Calculated properties

In1 Se2 Te2 V1 (P-6m2); PBE+D3(BJ); average volume per atom 24 Å³/atom